Y11Ni4In9 (Cmmm) | DFT (r2SCAN) | bulk modulus K 70 GPa
Lu3Co4Tl3 (Cmmm), double counting: fixed, kelvin: 600 | PBEsol+DMFT at 600 K with a fixed double counting, paramagnetic | charge gap of the paramagnetic DMFT solution 0.0 eV | DMFT quasiparticle mass enhancement m*/m_b 2.30 | Sommerfeld parameter γ per f.u. in dynamical mean-field theory (DMFT) 106.4 mJ/(mol K²) | largest long-lived local moment of the paramagnet along a single axis from dynamical mean-field theory 0.94 μB | highest DMFT-calculated instantaneous local moment along the quantization axis 1.63 μB
PdGeF6 (Fm-3m) | hybrid DFT (HSE06) | total magnetic moment per atom 0.00 μB/atom
ZrNiAg2 (Pmmn) | DFT (r2SCAN) | ρ 8.91 g/cc | cohesive energy 4.23 eV atom⁻¹ | DOS at E_F 0.433 per eV per atom